{"compound": "NaTiVS4", "space_group": "Cm", "method": "r²SCAN", "K/G": 1.88, "vl [km s⁻¹]": 5.03, "transverse sound velocity [km s⁻¹]": 2.81, "average sound speed v_avg [km s⁻¹]": 3.12, "Debye temperature θD [K]": 341, "minimum phonon thermal conductivity [W/(m·K)]": 0.80}
{"compound": "Ag5Al2F12", "space_group": "C2/m", "method": "r²SCAN", "K/G": 5.94, "vl [km s⁻¹]": 3.80, "transverse sound velocity [km s⁻¹]": 1.41, "average sound speed v_avg [km s⁻¹]": 1.60, "Debye temperature θD [K]": 198, "minimum phonon thermal conductivity [W/(m·K)]": 0.64}
{"compound": "V12CuGe3", "space_group": "Pmmm", "method": "r²SCAN", "remark": "metallic, and in good metals electrons carry most of the heat", "K/G": 2.07, "vl [km s⁻¹]": 6.23, "transverse sound velocity [km s⁻¹]": 3.38, "average sound speed v_avg [km s⁻¹]": 3.77, "Debye temperature θD [K]": 474, "minimum phonon thermal conductivity [W/(m·K)]": 1.3}
{"compound": "Nd3NiGa10", "space_group": "Pmmm", "method": "r²SCAN", "remark": "metallic, and in good metals electrons carry most of the heat", "K/G": 1.46, "vl [km s⁻¹]": 4.76, "transverse sound velocity [km s⁻¹]": 2.85, "average sound speed v_avg [km s⁻¹]": 3.15, "Debye temperature θD [K]": 349, "minimum phonon thermal conductivity [W/(m·K)]": 0.80}
{"compound": "RhPdB", "space_group": "Fdd2", "method": "r²SCAN", "remark": "metallic, and in good metals electrons carry most of the heat", "K/G": 3.60, "vl [km s⁻¹]": 5.67, "transverse sound velocity [km s⁻¹]": 2.55, "average sound speed v_avg [km s⁻¹]": 2.88, "Debye temperature θD [K]": 373, "minimum phonon thermal conductivity [W/(m·K)]": 1.1}
{"compound": "Pt3SnBi2", "space_group": "Cmcm", "method": "r²SCAN", "remark": "metallic, and in good metals electrons carry most of the heat", "K/G": 3.56, "vl [km s⁻¹]": 3.47, "transverse sound velocity [km s⁻¹]": 1.57, "average sound speed v_avg [km s⁻¹]": 1.77, "Debye temperature θD [K]": 188, "minimum phonon thermal conductivity [W/(m·K)]": 0.47}
{"compound": "LuPt", "space_group": "Pnma", "method": "r²SCAN", "remark": "metallic, and in good metals electrons carry most of the heat", "K/G": 3.22, "vl [km s⁻¹]": 3.40, "transverse sound velocity [km s⁻¹]": 1.59, "average sound speed v_avg [km s⁻¹]": 1.79, "Debye temperature θD [K]": 194, "minimum phonon thermal conductivity [W/(m·K)]": 0.49}
{"compound": "La2Mg3Ni2Ga", "space_group": "Cm", "method": "r²SCAN", "remark": "metallic, and in good metals electrons carry most of the heat", "K/G": 2.03, "vl [km s⁻¹]": 4.33, "transverse sound velocity [km s⁻¹]": 2.36, "average sound speed v_avg [km s⁻¹]": 2.63, "Debye temperature θD [K]": 284, "minimum phonon thermal conductivity [W/(m·K)]": 0.66}
{"compound": "RuIrZnGe", "space_group": "F-43m", "method": "r²SCAN", "remark": "metallic, and in good metals electrons carry most of the heat", "K/G": 2.45, "vl [km s⁻¹]": 5.28, "transverse sound velocity [km s⁻¹]": 2.71, "average sound speed v_avg [km s⁻¹]": 3.04, "Debye temperature θD [K]": 380, "minimum phonon thermal conductivity [W/(m·K)]": 1.1}
{"compound": "K3Ni2O4", "space_group": "P21/m", "method": "r²SCAN+U", "K/G": 2.36, "vl [km s⁻¹]": 4.68, "transverse sound velocity [km s⁻¹]": 2.44, "average sound speed v_avg [km s⁻¹]": 2.73, "Debye temperature θD [K]": 323, "minimum phonon thermal conductivity [W/(m·K)]": 0.84}
{"compound": "Sc3AuGa5", "space_group": "P-62m", "method": "r²SCAN", "remark": "metallic, and in good metals electrons carry most of the heat", "K/G": 1.60, "vl [km s⁻¹]": 5.14, "transverse sound velocity [km s⁻¹]": 3.00, "average sound speed v_avg [km s⁻¹]": 3.33, "Debye temperature θD [K]": 380, "minimum phonon thermal conductivity [W/(m·K)]": 0.91}
{"compound": "ZrIr2", "space_group": "Fd-3m", "method": "r²SCAN", "remark": "metallic, and in good metals electrons carry most of the heat", "K/G": 2.01, "vl [km s⁻¹]": 5.31, "transverse sound velocity [km s⁻¹]": 2.91, "average sound speed v_avg [km s⁻¹]": 3.24, "Debye temperature θD [K]": 377, "minimum phonon thermal conductivity [W/(m·K)]": 0.94}